Formula & Space group & Theory & Electron-phonon mass enhancement parameter λ \\
\hline
rock-salt thulium monophosphide & - & linear response in r2SCAN & 0.10 \\
HfTcB2 & Pnma & linear response in r2SCAN & 0.44 \\
Ti$_{3}$GeN & Cmcm & linear response in r2SCAN & 0.32 \\
Ti4TaN4 & I4/m & linear response in r2SCAN & 0.49 \\